Simulation summary

the reaction SiCl4* → SiCl3* + Cl* on Si-terminated tetragonal WSi2(112) precovered with 4.0 N(CH3)2 per nm², 1.24 nm² cell by RPBE//rev-vdW-DF2 (remark: the barrier may be too low, as DFT didn't follow the whole path) → apparent activation energy relative to the gas-phase reactant 1.34 eV
amorphous-phase Ti36Si54O10, rapidly cooled from the liquid state by r2SCAN on PBEsol geometries (remark: not fully relaxed; a learned potential made the glass) → DOS at EF 0.47 states/(eV atom)
hydroxylated alpha-Al2O3 (0001) carrying 15.3 × 10¹⁴ bridging OH/cm², band of the C-C stretch of CH2 bonded to C and Si (mixed with the C-C stretch of CH3 bonded to C; rock of CH3 bonded to C; the lower in wavenumber of 2 such; one mode per cell) at the reacting site after the step O-H* + Si(nPr)Cl3 → O-Si(nPr)Cl2* + HCl, 1.4 nm² surface cell by GGA-PBEsol (remark: the product may have lower forms) → mean length of the bonds involved in the stretch 1.528 angstrom
a-SiOCN containing 11 at.% H (Si40O40N18C10H14 cell), reaction Si-O + H2S → Si-SH + H-O of one molecule with one Si-O bond, minimum encountered when sampling such bonds by r2SCAN+rVV10 (remark: barely checked against measurements; the glass is a bond-switching model; probably about 0.2 eV too low, to judge by coupled cluster on molecules) → TS energy (relative to the isolated molecule and bare glass) 0.90 eV
the gas-phase oxidative addition Rh(EtCp)(CO) + HF → RhH(EtCp)F(CO) by transition-state theory with Eckart tunneling on r2SCAN-D4//ωB97X-D3(BJ) (remark: the same calculation in ωB97M-V missed its lab check on rates; may be far slower at low pressure) → decadic logarithm of the reaction rate constant in cm³ per molecule per second at 100 °C in the high-pressure limit -11.1, decadic logarithm of the reaction rate constant in cm³ per molecule per second at 200 °C in the high-pressure limit -11.6, decadic logarithm of the reaction rate constant in cm³ per molecule per second at 300 °C in the high-pressure limit -11.9, decadic logarithm of the reaction rate constant in cm³ per molecule per second at 400 °C in the high-pressure limit -12.1
substitutional Pd on one Al site 5.3 Å below the Al-terminated Al3Ta(110) surface by rev-vdW-DF2 → vertical offset of Pd above the highest atoms of the clean substrate -5.37 angstrom, deviation of the palladium atom from the regular lattice position 0.03 angstrom, Pd–Al NN distance 2.64 angstrom, Pd–Ta NN distance 2.92 angstrom, Bader charge on Pd -1.86 e, maximum displacement of the host atoms 0.12 angstrom
hydroxylated monoclinic HfO2(-111), with 2.3 terminal OH, 2.3 bridging OH and 2.3 H2O per nm², surface O atom (bonded to H and Hf, and to Sn of the adsorbate; level with the adsorbate-free surface's top heavy atom; one of 2 alike) beside reacted Sn(NMe2)4 (turned into C8H25N4Sn (with H from the slab, on Hf and O)), coverage 0.76 per nm² by HSE06 ΔSCF on r2SCAN+rVV10 geometries (remark: its lab check passed, but had no case like this; other products may be lower) → binding energy Eb of the oxygen 1s level with respect to the vacuum level of the surface without adsorbates (calibrated to one measured line) 536.46 eV, oxygen 1s core-electron binding energy shift (ΔCEBE) from the same level in the substrate 1.74 eV
ZrHfO4 in Pc, #7, carbon-aluminum pair (C(O)–Al(Zr)), polar orthorhombic phase, Hf and Zr in alternate (001) planes, charge 0, spin 1/2, on the O site with 1 Hf and 2 Zr at a mean 2.11 Å, about C1 symmetry, nucleus: Al with 3 O at 1.77 to 1.85 Å and 1 C at 1.94 Å, part of the defect, 1.94 Å from the atom with the most spin by r2SCAN on HSE06 geometries (remark: the isotropic part lacks core polarization) → isotropic ²⁷Al HFCC -54.4 MHz, ²⁷Al dipolar hyperfine coupling b (A∥ = a_iso + 2b) 1.96 MHz